Computed values

alpha-aluminium oxide, Bi dopant on an Al site, charge +2
functional: DFT (r2SCAN)
remark: such values missed their lab check, which had only other elements
Al 2p binding energy shift relative to defect-free bulk in the initial-state approximation (single atom 2.9 Å from the defect centre): 1.13 eV
initial-state E_B(defective) − E_B(pristine) for Al 2p, averaged over 3 atoms 3.0 Å from the defect center: 0.96 eV
initial-state E_B(defective) − E_B(pristine) for Al 2p, averaged over 2 atoms 3.3 Å from the defect center: 0.76 eV